Crystal & Symmetry & System & Theory & Remark & Electron effective mass [electron masses] \\
\hline
trigonal InAlPAs & P3m1, #156 & -1.5% uniaxial strain along [1-100] & HSE & doubtful & 0.13 \\
cubic Ca6HfS8 & Fm-3m, #225 & +3% uniaxial strain along [111], other dimensions held & GGA-PBEsol & - & 0.54 \\
trigonal MgBe2Zn3Te6 & P3m1, #156 & - & r2SCAN+D3(BJ) & doubtful & 0.41 \\
monoclinic C10H4Br2N4S4 & P21/c, #14 & at 1 GPa & r2SCAN+rVV10 & - & 1.60 \\
tetragonal CSe2 & P42/mnm, #136 & at 1.5 GPa & HSE06+D3 & doubtful & 0.76 \\
trigonal La3YLu2O9 & P3m1, #156 & -3% biaxial strain in the (10-10) plane & r²SCAN & - & 1.82 \\
alpha-CaF2 & - & -1.5% biaxial strain in the (110) plane & GLLB-SC & - & 0.62 \\
hexagonal CHF3 & P63, #173 & at 8 GPa & LDA & doubtful & 4.35 \\